Simulation summary

Compound	Case	Theory	Remark	Rh-O distance in the transition state (breaking bond) [Å]	Magnitude of the transition state's imaginary frequency (rigid slab) [cm-1]	Net Bader charge on the adsorbate in the transition state [e]	Zero-point correction to the forward barrier [eV]
reaction Rh(acac)(CO)2* → Rh(CO)2* + acac* on Rh(111) precovered with 10.2 O per nm²	1.57 nm² cell, acac: acetylacetonate	rev-vdW-DF2	a lower path may have been missed	2.63	33	0.40	-0.08